With r²SCAN molecular dynamics, we obtain for the recoil ejection of F from the surface of initially clean asymmetric-dimer Ge(100)-p(2×2) with F added to a coverage of 9.4 × 10¹⁴ atoms/cm² (kick along the outward normal to the F atom, which has 1 F-Ge bond to the surface and is outermost, 1.28 nm² cell at 0 K, one trajectory after a recoil of 5.41 eV) a magnetic moment within the F's atomic spheres (at 7.73 fs) of 0.00 μB, a magnetic moment within the F's atomic spheres (at 17.74 fs) of 0.00 μB, a magnetic moment within the F's atomic spheres (at 31.65 fs) of 0.52 μB, a magnetic moment within the F's atomic spheres (at 46.77 fs) of 0.60 μB and a magnetic moment within the F's atomic spheres (at 69.65 fs) of 0.62 μB.